## hydroxylated (-111) surface of monoclinic ZrO<sub>2</sub> with 4.5 bridging OH groups per nm², C atom (bonded to O and 2 C, and to O of the surface) of intact adsorbed acetone, coverage 0.75 per nm²
r2SCAN ΔSCF on r2SCAN+rVV10 geometries results
remark: its lab check passed, but had no case like this; a bond of the surface opens
BE(C 1s) relative to E<sub>vac</sub> of the surface prior to adsorption (single-line experimental calibration): 292.45 eV

## hydroxylated (001) surface of monoclinic HfO<sub>2</sub> with 7.6 bridging OH groups per nm², C atom (in C4HF6; bonded to H, F and 2 C) of reacted hexafluorobutadiene (turned into C4HF6 (with H from the slab, on Hf and O)), coverage 0.95 per nm²
HSE06 ΔSCF on r2SCAN+rVV10 geometries results
remark: its lab check passed, but had no case like this; other products may be lower
BE(C 1s) relative to E<sub>vac</sub> of the surface prior to adsorption (single-line experimental calibration): 293.20 eV

## bare Al(111), C atom (in C4F4; bonded to F and 2 C; C-F 1.35 Å, C-C 1.35 to 1.45 Å) of reacted hexafluorobutadiene (split into 2 × F (on Al) and C4F4 (on Al)), coverage 0.91 per nm²
RPBE ΔSCF on r2SCAN+rVV10 geometries results
remark: its lab check passed, but had no case like this; other products may be lower
binding energy of the C 1s photoemission line (zero at the Fermi level, calibrated using one measured line): 286.10 eV

## AlN(0001) with 0.75 F per top-layer Al atom, C atom (bonded to H and 2 C; C-C 1.39 Å) of intact adsorbed aniline, coverage 1.00 per nm²
HSE06 ΔSCF on r2SCAN+rVV10 geometries results
remark: its lab check passed, but had no case like this; the slab has an unscreened polarization field; the slab's own field lowers the top's lines by roughly 0.55 eV against the substrate's; a bond of the surface opens
BE(C 1s) relative to E<sub>vac</sub> of the surface prior to adsorption (single-line experimental calibration): 290.91 eV

## hydroxylated bixbyite In2O3(111), with 3.4 bridging OH per nm², C atom (in C2H5O; bonded to 3 H and C) of the adsorbed product of the step OH* + EtOH → OEt* + H2O, coverage 0.56 per nm²
HSE06 ΔSCF on r2SCAN+rVV10 geometries results
remark: the product may have lower forms
BE(C 1s) relative to E<sub>vac</sub> of the surface prior to adsorption (single-line experimental calibration): 289.23 eV

## bare (110)-oriented tantalum surface, C atom (bonded to 3 H and C) of intact adsorbed acetic acid, coverage 0.81 per nm²
RPBE ΔSCF on r2SCAN+rVV10 geometries results
remark: at best metastable, as a reacted form is lower
binding energy of the C 1s photoemission line (zero at the Fermi level, calibrated using one measured line): 285.48 eV

## a-SiO<sub>2</sub> carrying 2.1 trimethylsilyloxy groups and 2.1 OH per square nanometre, surface C atom (bonded to 3 H, and to C of the adsorbate; 1.0 Å above the adsorbate-free surface's top heavy atom) beside reacted EtCOOH (turned into C4H9O2 (with CH3 from the slab, on Si)), coverage 0.69 per nm²
PBEsol ΔSCF on r2SCAN+rVV10 geometries results
remark: its lab check passed, but had no case like this; one small patch, and a learned potential made the glass; the surface is metastable, as it has a lower form; other products may be lower
BE(C 1s) relative to E<sub>vac</sub> of the surface prior to adsorption (single-line experimental calibration): 289.65 eV

## buckled-dimer Si<sub>0.5</sub>Ge<sub>0.5</sub>(100)p(2×2) surface without adsorbates, C atom (in C2H5Zn; bonded to 3 H and C) of reacted ZnEt2 (split into C2H5Zn (on Ge) and C2H5 (on Si)), coverage 0.82 per nm²
PBEsol ΔSCF on r2SCAN+rVV10 geometries results
remark: its lab check passed, but had no case like this; one random arrangement of the alloy; other products may be lower
BE(C 1s) relative to E<sub>vac</sub> of the surface prior to adsorption (single-line experimental calibration): 289.40 eV

## β-Si<sub>3</sub>N<sub>4</sub>(0001) surface with 6.0 OH and 6.0 NH groups per nm², C atom (bonded to 3 H and C; C-C 1.54 Å) of intact adsorbed AlEt3, coverage 0.67 per nm²
HSE06 ΔSCF on r2SCAN+rVV10 geometries results
remark: its lab check passed, but had no case like this; the surface is metastable, as it has a lower form
BE(C 1s) relative to E<sub>vac</sub> of the surface prior to adsorption (single-line experimental calibration): 289.18 eV

## clean TiN(100) surface, C atom (bonded to 3 H and Si) of intact adsorbed SiMeCl3, coverage 0.86 per nm²
r2SCAN ΔSCF on r2SCAN+rVV10 geometries results
remark: its lab check passed, but had no case like this; at best metastable, as a reacted form is lower
binding energy of the C 1s photoemission line (zero at the Fermi level, calibrated using one measured line): 285.13 eV

## am-Al<sub>2</sub>O<sub>3</sub> with a surface OH concentration of 7.2 per nm², C atom (in a molecule with no bond to the surface; bonded to 3 H and Pt; one of 3 alike) of intact adsorbed Pt(MeCp)Me3, coverage 0.90 per nm²
HSE06 ΔSCF on r2SCAN+rVV10 geometries results
remark: its lab check passed, but had no case like this; one small patch, and a learned potential made the glass; the surface is metastable, as it has a lower form
BE(C 1s) relative to E<sub>vac</sub> of the surface prior to adsorption (single-line experimental calibration): 288.75 eV

## clean RuAl(110) surface, C atom (bonded to 3 C and Ru; C-C 1.41 to 1.49 Å, C-Ru 2.28 Å) of intact adsorbed (2,4-dimethylpentadienyl)(ethylcyclopentadienyl)ruthenium, coverage 1.00 per nm²
PBEsol ΔSCF on r2SCAN+rVV10 geometries results
remark: its lab check passed, but had no case like this; partly dissociated, with a bond stretched by over 18%
binding energy of the C 1s photoemission line (zero at the Fermi level, calibrated using one measured line): 284.87 eV

## pristine (10-10)-oriented slab of wurtzite-phase ZnO, C atom (in C5HF6O2; bonded to H and 2 C) of reacted hexafluoroacetylacetone (enol) (split into C5HF6O2 (on Zn) and H (on O)), coverage 0.75 per nm²
HSE06 ΔSCF on r2SCAN+rVV10 geometries results
remark: its lab check passed, but had no case like this; other products may be lower
BE(C 1s) relative to E<sub>vac</sub> of the surface prior to adsorption (single-line experimental calibration): 289.97 eV

## monoclinic HfO<sub>2</sub>(001) sandwiched between TaC(001) electrodes, C atom (bonded to 6 Ta at 2.18 to 2.24 Å; 3.1 Å from the defect's centre; 2.2 Å into the electrode from the electrode's outer plane) at a C vacancy (4.4 Å into the electrode from the electrode's outer plane) in a stack
r2SCAN ΔSCF results
remark: atoms' shifts narrowly missed their lab check; one small model of the interface; the stack has a lower, rebuilt form
C 1s CEBE (zero at E<sub>F</sub>, scale calibrated to one measured line): 283.29 eV
ΔE<sub>B</sub>(C 1s) relative to the electrode-interior average without the defect: 0.29 eV

## O-covered Mo(110) (0.50 ML, threefold sites, 2×1), C atom (in C4H9O; bonded to O and 3 C) of reacted Hf(OtBu)4 (split into C12H27HfO3 (on O) and C4H9O (on Mo)), coverage 0.55 per nm²
RPBE ΔSCF on r2SCAN+rVV10 geometries results
remark: its lab check passed, but had no case like this; other products may be lower
binding energy of the C 1s photoemission line (zero at the Fermi level, calibrated using one measured line): 286.02 eV

## bare (111)-oriented rhodium surface, C atom (bonded to 3 H and S) of intact adsorbed MeSH, coverage 1.01 per nm²
RPBE ΔSCF on r2SCAN+rVV10 geometries results
remark: its lab check passed, but had no case like this; at best metastable, as a reacted form is lower
binding energy of the C 1s photoemission line (zero at the Fermi level, calibrated using one measured line): 284.95 eV

## Cl/Si(100)-(2×1) (1 ML, one Cl per dimer atom), C atom (in C13H17HfO; bonded to 3 C and Hf; one of 2 alike) of reacted Hf(MeCp)2Me(OMe) (split into C13H17ClHfO (with Cl from the slab, with no bond to the surface) and CH3 (on Si)), coverage 0.42 per nm²
PBEsol ΔSCF on r2SCAN+rVV10 geometries results
remark: its lab check passed, but had no case like this; other products may be lower
BE(C 1s) relative to E<sub>vac</sub> of the surface prior to adsorption (single-line experimental calibration): 289.60 eV

## clean β-Ga<sub>2</sub>O<sub>3</sub>(010) surface, C atom (in C6H16NSi; bonded to H, N and 2 C; C-N 1.52 Å, C-C 1.53 Å) of reacted SiH3(NiPr2) (split into C6H16NSi (on Ga and O) and H (on Ga)), coverage 0.73 per nm²
HSE06 ΔSCF on r2SCAN+rVV10 geometries results
remark: its lab check passed, but had no case like this; the surface is metastable, as it has a lower form; other products may be lower
BE(C 1s) relative to E<sub>vac</sub> of the surface prior to adsorption (single-line experimental calibration): 291.79 eV

## bare (0001)-oriented titanium surface, C atom (in C5H7O; bonded to H and 2 C, and to Ti of the surface) of reacted acetylacetone (enol) (split into C5H7O (on Ti), O (on Ti) and H (on Ti)), coverage 0.84 per nm²
RPBE ΔSCF on r2SCAN+rVV10 geometries results
remark: its lab check passed, but had no case like this; other products may be lower
binding energy of the C 1s photoemission line (zero at the Fermi level, calibrated using one measured line): 283.94 eV

## am-InGaZnO<sub>4</sub> with a surface OH concentration of 6.9 per nm², C atom (in C6H17HfN2O; bonded to 3 H and N; C-N 1.45 Å) of the adsorbed product of the step O-Hf(NEtMe)3* + H2O → O-Hf(NEtMe)2(OH)* + HNEtMe (earlier: Hf(NEtMe)4 binds at O-H and loses NEtMe as HNEtMe), coverage 0.86 per nm²
HSE06 ΔSCF on r2SCAN+rVV10 geometries results
remark: its lab check passed, but had no case like this; one small patch, and a learned potential made the glass; the surface is metastable, as it has a lower form; the product may have lower forms
BE(C 1s) relative to E<sub>vac</sub> of the surface prior to adsorption (single-line experimental calibration): 289.81 eV

## bare (101) surface of anatase TiO<sub>2</sub>, C atom (bonded to O and 2 C, and to O of the surface) of intact adsorbed hexafluoroacetylacetone (enol), coverage 0.86 per nm²
PBEsol ΔSCF on r2SCAN+rVV10 geometries results
remark: its lab check passed, but had no case like this; at best metastable, as a reacted form is lower
BE(C 1s) relative to E<sub>vac</sub> of the surface prior to adsorption (single-line experimental calibration): 293.87 eV

## bare (0001)-oriented cobalt surface, C atom (bonded to 3 H and N; one of 3 alike) of intact adsorbed NMe3, coverage 1.19 per nm²
RPBE ΔSCF on r2SCAN+rVV10 geometries results
remark: its lab check passed, but had no case like this
binding energy of the C 1s photoemission line (zero at the Fermi level, calibrated using one measured line): 285.61 eV

## bare (111)-oriented copper surface, C atom (in C10H10La; bonded to H, 2 C and La; one of 10 alike) of reacted LaCp3 (split into C10H10La (on Cu) and C5H5 (on Cu)), coverage 1.14 per nm²
r2SCAN ΔSCF on r2SCAN+rVV10 geometries results
remark: its lab check passed, but had no case like this; other products may be lower; a charge-transfer final state, so the main line may lie higher
binding energy of the C 1s photoemission line (zero at the Fermi level, calibrated using one measured line): 284.64 eV

## bare (111)-oriented platinum surface, C atom (bonded to O and 2 C, and to Pt of the surface; C-O 1.36 Å, C-C 1.49 to 1.53 Å, C-surface Pt 2.11 Å) of intact adsorbed hexafluoroacetylacetone (enol), coverage 0.94 per nm²
r2SCAN ΔSCF on r2SCAN+rVV10 geometries results
remark: its lab check passed, but had no case like this
binding energy of the C 1s photoemission line (zero at the Fermi level, calibrated using one measured line): 285.53 eV